DFT results

Formula  Symmetry  System  Functional  Remark  Result
NaO2Br  P21/c, No. 14  (010) facet, 11.3 Å thick film  PBEsol  -  ionization potential 4.67 eV
Ga3P2As  P63mc, No. 186  Hg_Ga center (next to 1 As and 3 P), 1 of 24 replaced  PBEsol  doubtful: the moment doesn't fit the electron count, so bands are partly filled on this k-mesh  net spin moment of the cell 0.549 μB; largest spin moment on one atom 0.056 μB
BaPt4In  F-43m, No. 216  He_i^{0} center, supercell size: 24 atoms, reference: pure elements  HSE06  doubtful: it includes the strain energy of another functional's geometry  formation energy 2.71 eV
K2NaInP2  C2/c, No. 15  H_i^{0} center, supercell size: 24 atoms, reference: pure elements  PBEsol  -  formation energy 0.97 eV